Calculated properties

compound  symmetry  case  theory  remark  result
an N dangling bond (backed by two Si) with added H near the interface of Si3N4 on the polar faces of Al0.25Ga0.75N  -  2.8 Å into the amorphous Si3N4 from interface 1, the metal face, (0001), of Al0.25Ga0.75N against Si3N4  hybrid DFT (HSE06)  one site in one model; a metastable level; the glass itself may hold the carrier; a lower structure may be missing; the carrier is trapped on other atoms nearby; this method missed its lab check  E(+1/0) − E_V, with E_V of Al0.25Ga0.75N 0.76 eV
baddeleyite (ZrO2)  -  germanium–scandium complex (GeZr–ScZr), charge 0, spin 1/2, about C1 symmetry, nucleus: Zr with 7 O at 2.08 to 2.22 Å, 3.17 Å from the atom with the most spin  DD-PBE0 on HSE06 geometries  a lower, rearranged state exists  quadrupole interaction constant eQV_zz/h for zirconium-91 -24.8 MHz; N↑ − N↓ in the atom's Voronoi cell -0.005 electrons
monoclinic Ga2O3  -  iron–magnesium complex (FeGa–MgGa), charge -1, spin 5/2, on the Ga site with 6 O at a mean 2.00 Å and the Ga site with 6 O at a mean 2.00 Å, about C1 symmetry, nucleus: Ga with 4 O at 1.81 to 1.87 Å, 3.26 Å from the atom with the most spin  hybrid DFT (HSE06)  the isotropic part lacks core polarization  Fermi contact term for ⁶⁹Ga 9.75 MHz; anisotropic part (A∥ − a_iso)/2 of the ⁶⁹Ga hyperfine interaction 1.03 MHz
bare anatase TiO2(001)  -  etch step *Ti + *OH + HCl(g) → *Ti-Cl + H2O(g) (HCl turning OH into H2O; once the site has reacted with 1 HCl), 1.28 nm² cell  r2SCAN+rVV10  not checked against measurements; other bonds change too; the surface is metastable, as it has a lower form  energy change from the separated reactants to the products as adsorbed, desorption not included -2.14 eV
complex between the products RhF4I2 and HF of the gas-phase RhF5I + HI protolysis  -  doublet  ωB97X-D3(BJ)  spin-contaminated  H-F internuclear distance for the bond formed in going from reactants to products 0.99 Å; Mayer bond index of the H-F bond that the reaction creates 0.78
orthorhombic (Pca2_1) Hf0.5Zr0.5O2(001) ferroelectric capacitor with Mo(110) electrodes at zero bias  -  8 cation planes thick, ordered alloy, bcc Mo strained to fit the film, abrupt single-domain model, polarization counted from cubic fluorite, with Sc in place of all the outermost cations and 1/2 O removed for each outermost cation at its top interface, polarized away from the top interface  TASK on r2SCAN+rVV10 geometries  not checked against measurements  n-type Schottky barrier shift at the top interface with respect to the stoichiometric case 1.00 eV
zinc-blende SiGe  F-43m  vacancy of Si next to interstitial O, an ordered alloy, net spin 1 μB at charge -1 and 0 μB at charge -2  DFT (r2SCAN)  the same atoms are lower as another defect; such barriers missed their lab check, and real ones can be far lower  classical e⁻ capture barrier (CCD curve crossing, q_initial = -1) 0.00 eV; Marcus-theory energy barrier to electron capture, initial charge -1 0.00 eV; hole capture barrier from Marcus theory (initial charge state -2) 0.64 eV
aqueous cleavage of the Si-P bond of SiF3-PH2 (a cluster model of phosphorus-doped silicon) by F⁻  -  3 further explicit waters, etchant at 1 mol/L, associative path  DLPNO-CCSD(T)/CBS//B3LYP-D4 plus ωB97M-V/SMD solvation  this method missed its lab check; no saddle was found, so a constrained structure stands in for it; in ωB97M-V/SMD it lies below a neighboring minimum, so is no barrier from that side  Gibbs free energy change at 25 °C from the separated reactants to transition state 1 (Si-F bond-forming step) 36.4 kJ mol⁻¹
bare AlN(10-10)  -  ordered monolayer of the amine C8H19N (R-NH2 → RNH2*, R = octyl), 2.59 molecules per nm², 2 per cell  rev-vdW-DF2  protons moved, so the layer isn't quite the equation's product  number of tail bonds in the gauche conformation 0 per cell; average number of molecule–surface bonds 1.5 per molecule; average N–Al bond length (molecule–surface) 1.99 Å
MgZnO2:Si (space group Pmc2₁) with Si substituting 6.25% of Zn, [Si_Zn] = 1.3×10²¹ cm⁻³  -  ordered alloy, periodic array of neutral dopants, at the undoped r2SCAN lattice, no spin-orbit coupling  HSE06 on r2SCAN geometries  not checked against measurements  v_doped/v_undoped (band velocity at the Fermi surface, supercell folding corrected) 1.03; unfolded spectral weight at the Fermi wave vector k_F 94 %; silicon admixture in the band at the Fermi energy 0.9 %; host band weight on the substitution site before doping (at the Fermi surface) 1.8 %
Si(100)-(2×1), with one OH and one H on each dimer, and every OH on the same side of the row  -  surface O atom (bonded to H and Si, and to Ti of the adsorbate; donating an H bond to O; level with the adsorbate-free surface's top heavy atom) beside intact adsorbed TiBr4, coverage 0.85 per nm²  r2SCAN on r2SCAN+rVV10 geometries  the surface is metastable, as it has a lower form  ground-state q_Bader(O) -1.49 e; final-state Bader charge of O, including the core-hole charge -0.94 e
amorphous In-Ga-Zn oxide (In:Ga:Zn = 2:1:2)  -  O atom (bonded to 1 In, 1 Ga and 1 Zn; to 2 In and 2 Zn without the defect; 2.87 Å from the defect) at interstitial H (charge -1; as a hydroxyl; nearest metals Zn at 2.6 Å, Zn at 2.7 Å, In at 2.7 Å, Ga at 3.0 Å and Zn at 3.2 Å)  DFT (r2SCAN)  not checked against measurements; a learned potential made the glass; it may ionize in a larger cell; metals trap two of the electrons, and in HSE06 such forms are almost never as stable as charge +1; includes a lasting rearrangement of the glass; without the cell's charged background, about 0.2 eV higher per unit of positive charge; with the core hole its sign may differ  initial-state O 1s core-level binding energy shift relative to the O average in the defect-free film -0.55 eV; O 1s binding energy shift without final-state effects, relative to the same atom in the absence of the defect -0.25 eV
bare InP(110)  -  reaction Zn(C2H5)2(g) → ZnC2H5* + C2H5* (dissociative adsorption; ZnC2H5 goes to the P atom and C2H5 to the In atom) at two bonded surface atoms (bare In and bare P), 1.47 nm² cell  r2SCAN+rVV10  -  outward dipole moment of the cell at the transition state relative to the unreacted surface 0.14 e Å; Δμ⊥ of the cell (outward), products adsorbed relative to the surface before the step 0.26 e Å
sapphire (Al2O3)  -  tellurium dopant on an oxygen site (TeO), net spin 1 μB at charge +5 and 0 μB at charge +4, in a metastable form at charge +4  DD-r2SCAN  it has rearranged away from the named sites; an unsure charge correction; such barriers missed their lab check, and real ones can be far lower  E_b,p (classical, CC diagram, q = +4 before capture) 0.49 eV; hole capture barrier from Marcus theory (initial charge state +4) 0.44 eV
Ca/Sn co-substituted wurtzite AlN with cation-site fractions of 8.33% Ca and 8.33% Sn  -  stress-free, one quasi-random Al40Ca4Sn4N48 cell, uniform polarization reversal through the layered hexagonal structure  DFT (LDA)  the same calculation in r2SCAN+rVV10 missed its lab check; real films switch at far lower fields  intrinsic coercive field from the maximum slope of the switching path, forward 25.3 MV/cm; E_c,int from the path's maximum slope, backward direction 24.3 MV/cm
amorphous 1:4:1 indium-gallium-zinc oxide  -  O atom (bonded to 1 In, 2 Ga and 1 Zn; 2.88 Å from the defect) at an O vacancy (charge +2; the missing O was bonded to 1 In, 1 Ga and 1 Zn; nearest metals Zn at 2.2 Å, In at 2.4 Å, Ga at 2.7 Å, Ga at 3.2 Å and Ga at 3.8 Å)  LAK on r2SCAN geometries  such values missed their lab check; a learned potential made the glass  ¹⁷O quadrupolar coupling constant C_Q 3.31 MHz
bilayer of HfSSe (Se-Hf-S from the bottom) on GaSe sliding from AbbA BcA to AbbA CaB stacking  -  sites lettered from the bottom, anions in capitals, strained to a common lattice  DFT (LDA)  not checked against measurements  peak interlayer shear stress (out of AbbA BcA stacking) 418 MPa
amorphous Ga-Zn oxide (Ga:Zn = 2:1)  -  O atom (neighbours Ga at 1.84 Å (which has 4 O), Ga at 1.85 Å (4 O), Ga at 2.14 Å (3 O); 3.83 Å from the defect) at an O vacancy holding one H (charge 0; as H on metal; the missing O was bonded to 2 Ga and 1 Zn; nearest metals Ga at 1.8 Å, Zn at 2.0 Å, Ga at 2.4 Å, Ga at 2.6 Å and Zn at 3.2 Å)  DFT (r2SCAN)  a learned potential made the glass; it may ionize in a larger cell; this form is never the stable one in HSE06  N_s↑ − N_s↓ in the atom's PAW sphere 0.011 electrons; spin-up minus spin-down p occupancy of the atom's PAW sphere 0.038 electrons
Nb in place of one Si atom 4.6 Å below the Si/Ti-terminated C54-TiSi2(131) surface  -  axes a < b < c  rev-vdW-DF2  -  perpendicular height of niobium measured from the outermost atoms of the clean surface -4.75 Å; displacement Δr of Nb from its nominal lattice site 0.18 Å; Nb–Ti nearest-neighbour distance 2.57 Å; Nb–Si nearest-neighbour distance 2.65 Å; Bader effective charge of Nb 0.32 e; Δr_max (host atoms) 0.11 Å
cubic Sc2O3  -  hydrogen diffusing interstitially, path: the lowest for long-range travel, charge -1  DFT (r2SCAN)  a rival form or path lies close; it may have changed its form; not checked against measurements  E_m at +2% biaxial (001) in-plane strain, most favourable orientation 1.363 eV
I-substituted ZnTe (F-43m, Te-site dopant fraction 6.25%, dopant concentration 1.1×10²¹ cm⁻³)  -  periodic array of neutral dopants, at the undoped r2SCAN+rVV10 lattice, no spin-orbit coupling  LAK on r2SCAN geometries  the same calculation in HSE06 missed its lab check; the sampled k-points may miss some valleys  Fermi energy measured from the top of the valence band 2.722 eV; increase in the optical absorption threshold energy 0.652 eV; m*_opt (electrons) 0.300 m_e; bare plasma energy 2.26 eV
IrAl3  P6_3/mmc, no. 194  freestanding 0.63-nm-diameter nanowire oriented along the [0001] direction, 16 atoms per repeat, as Al12Ir4  DFT (r2SCAN)  partly reconstructed from the ideal cut; another spin state competes  N(E_F) (with broadening, E_F within the gap) 0.297 states/(eV atom)
amorphous Hf2Si2O5N2  -  reaction Hf-O + HCl → Hf-Cl + H-O of one molecule with one Hf-O bond, lowest found in a search over such bonds  rev-vdW-DF2 on r2SCAN+rVV10 geometries  barely checked against measurements; a learned potential made the glass; probably about 0.2 eV too low, to judge by coupled cluster on molecules; the search is unsure in glasses with a metal; the molecule may have easier ways to react; the attacked bond doesn't fully break  energy of the transition state with respect to the separated reactants (free molecule and glass) 0.36 eV
(V_O + 2F) defect near the interface of orthorhombic Hf0.5Zr0.5O2(100) on an amorphous Al2O3 layer  -  0.0 Å into the amorphous Al2O3 from interface 1  hybrid DFT (HSE06)  one site in one model; not checked against measurements  total binding energy with respect to 2 isolated F atoms (positive = stable), with the charge state held at 0 11.54 eV; total binding energy with respect to 2 isolated F atoms (positive = stable), with the charge state held at -1 11.39 eV; total binding energy with respect to 2 isolated F atoms (positive = stable), with the charge state held at -2 11.81 eV; binding energy (positive if bound) relative to 2 free F atoms (Fermi level at the CBM of orthorhombic Hf0.5Zr0.5O2) 11.65 eV